Computed values

DFT (r2SCAN) run on Mg2RhIn5 in Cmcm finished: average Bader volume per Mg atom = 7.0 Å³, average Bader volume per Rh atom = 28.3 Å³, average Bader volume per In atom = 26.7 Å³
DFT (r2SCAN) run on Zr5TiCo6 in C2/m finished: average Bader volume per Zr atom = 14.4 Å³, average Bader volume per Ti atom = 9.9 Å³, average Bader volume per Co atom = 17.9 Å³